DFT results

LAK on r²SCAN geometries predicts that a Zn atom (with a share of the trapped electrons; neighbours O at 2.08, 2.08, 2.08 and 2.30 Å; nearest metal Zn at 2.53 Å; 1.79 Å from the defect) at an O vacancy holding one H (charge -1; as H on metal; the missing O was bonded to 3 In and 1 Zn; nearest metals Zn at 1.5 Å, Zn at 1.7 Å, Zn at 1.8 Å, Zn at 2.4 Å and Zn at 3.2 Å) in amorphous form of InGaZnO4 (remark: such values missed their lab check; a learned potential made the glass; metals trap two of the electrons, and in HSE06 such forms are almost never as stable as charge +1; includes a lasting rearrangement of the glass) has a ⁶⁷Zn quadrupolar coupling constant C_Q of 14.3 MHz and an asymmetry parameter of the nuclear quadrupole interaction of 0.22.
LAK on r²SCAN geometries gives a Zn atom (bonded to 5 O; to 4 O without the defect; 2.36 Å from the defect) at interstitial H (charge -1; as a hydroxyl; nearest metals Zn at 2.3 Å, Zn at 2.4 Å, Zn at 2.8 Å, Zn at 2.8 Å and In at 2.8 Å) in amorphous In-Ga-Zn oxide (In:Ga:Zn = 5:1:6) (remark: such values missed their lab check; a learned potential made the glass; it may ionize in a larger cell; metals trap two of the electrons, and in HSE06 such forms are almost never as stable as charge +1; includes a lasting rearrangement of the glass) a ⁶⁷Zn quadrupolar coupling constant C_Q of -10.4 MHz.